First-principles data

| formula | symmetry | system | experiment | method | result |
|---|---|---|---|---|---|
| HfTi4N5 | R-3m | - | - | DFT-PBEsol | cell volume per atom 10 Å3/atom |
| Eu4ZrZn15 | No. 166 | - | - | PBE+U | magnetization M 1.5 μB per atom |
| hcp Co | P63/mmc | at 6 GPa | Co (hexagonal, P63/mmc) at ambient pressure: a = 2.51 Å; Co (α, hcp, P63/mmc) at ambient pressure: density = 8.9 g/cm³ (293 K) | DFT-PBEsol | a-axis length 2.437 angstrom; c-axis lattice parameter 3.938 angstrom; crystallographic density Dx 9.665 g/cm^3; mean nearest-neighbour (NN) spacing 2.420 angstrom; average Co-site bond length (12 nearest neighbors) 2.428 angstrom |
| ordered MoS1.5Se0.5 | No. 25 | - | - | MACE-MPA-0+D3(BJ) (machine-learned potential) | cell volume per atom 18 Å3/atom |